Within r2SCAN meta-GGA, HfTi2SiC4 (space group P3m1) (-0.8% biaxial strain in the (0001) plane) is found to have a V/N of 12.9 Å³/atom.